- (110)-oriented Al2BiAs surface [I-42d, tetragonal], top layer Al, then BiAs: r²SCAN+rVV10 perpendicular relaxation of the outermost aluminum atoms away from the slab's central plane -0.59 angstrom
- (0001)-oriented TlTmTe2 surface [R-3m, rhombohedral], top layer half a layer of Tl, then Te: r²SCAN+rVV10 perpendicular relaxation of the outermost thallium atoms away from the slab's central plane -0.38 angstrom
- (001)-oriented La4Sn2O surface [I4/mmm, tetragonal], top layer La, then Sn: r²SCAN perpendicular relaxation of the outermost lanthanum atoms away from the slab's central plane -0.04 angstrom
- NbCuGa2 [P4/mmm], (111) surface, ending in NbCuGa2 over NbCuGa2: r²SCAN perpendicular relaxation of the outermost gallium atoms away from the slab's central plane 0.21 angstrom, perpendicular relaxation of the outermost niobium atoms away from the slab's central plane -0.15 angstrom, perpendicular relaxation of the outermost copper atoms away from the slab's central plane 0.06 angstrom
- (11-1)-oriented Cd5ZnO6 surface [C2/m, monoclinic], top layer O, then 2 Cd: r²SCAN perpendicular relaxation of the outermost oxygen atoms away from the slab's central plane -0.14 angstrom
- (101)-oriented Mg3Pd4In surface [I4/mmm, tetragonal], top layer half a layer of Mg, then Pd, Mg, Pd and In: r²SCAN perpendicular relaxation of the outermost magnesium atoms away from the slab's central plane -0.19 angstrom
- (101)-oriented Pd5SnSi surface [P4/mmm, tetragonal], top layer half a layer of Pd, then Pd and Pd: r²SCAN perpendicular relaxation of the outermost palladium atoms away from the slab's central plane -0.14 angstrom
- (100)-oriented Bi4Ge3O12 surface [I-43d, cubic], top layer half a layer of Bi, then O (out of GeO4), half a layer of O, half a layer of Ge, 2 O, half a layer of O, 2 Bi, GeO3 (out of GeO4), half a layer of Bi and 2 O: r²SCAN perpendicular relaxation of the outermost bismuth atoms away from the slab's central plane -0.31 angstrom
- (20-1)-oriented TaAs2 surface [C2/m, monoclinic], top layer As, then As and Ta: r²SCAN perpendicular relaxation of the outermost arsenic atoms away from the slab's central plane 0.01 angstrom
- (001)-oriented Sc2Nb surface [C2/m, monoclinic], top layer Sc, then ScNb: r²SCAN perpendicular relaxation of the outermost scandium atoms away from the slab's central plane -0.16 angstrom
- PtAs2 [Pa-3], (111) surface, ending in 3 As over As: r²SCAN perpendicular relaxation of the outermost arsenic atoms away from the slab's central plane -0.35 angstrom
- Mg5Si2O8F2 [P21/c], (10-2) surface, ending in F over Mg: r²SCAN perpendicular relaxation of the outermost fluorine atoms away from the slab's central plane 0.04 angstrom